Simulation summary

reaction Mo(CH2CHCH2)Cp(CO)2* → Mo(cyclo[CCHCHCHCH])(CH2CHCH2)(CO)2* + H* on Mo(110) precovered with 11.4 O per nm², 1.75 nm² cell by harmonic transition-state theory on rev-vdW-DF2 (remark: this method missed its lab check on clean surfaces' barriers; the layer has a lower arrangement that the search missed; the layer rearranges into a higher form than its reference, and a lower one may exist; may be too fast, as any rise to the separated fragments isn't counted) → decadic logarithm of the reactive sticking coefficient at 300 °C in the absence of blocking by the layer -9.8
CH3OH* → CH2OH* + H* on Ru(10-15) precovered with 2.2 tmm nm⁻², 1.35 nm² cell, tmm: trimethylenemethane by harmonic transition-state theory on r2SCAN+rVV10//rev-vdW-DF2 (remark: the same calculation in rev-vdW-DF2 missed its lab check on clean surfaces' barriers; the layer has a lower arrangement that the search missed; the barrier may be far too high, as the path may not begin at the reactant's lowest pose; counts from the reactant's rearranged layer; the top may be too high, as its layer is in a higher form than the reactant's; the search may have missed a lower arrangement of the layer; any barrier to entering the layer is left out) → decadic logarithm of the reactive sticking coefficient at 300 °C in the absence of blocking by the layer -1.1
CH3OH* → CH3O* + H* on Ir(111) already carrying 3.9 × 10¹⁴ CO/cm², 1.03 nm² cell by harmonic transition-state theory on r2SCAN+rVV10//rev-vdW-DF2 (remark: the same calculation in rev-vdW-DF2 missed its lab check on clean surfaces' barriers; any barrier to entering the layer is left out) → decadic logarithm of the reactive sticking coefficient at 300 °C in the absence of blocking by the layer -2.8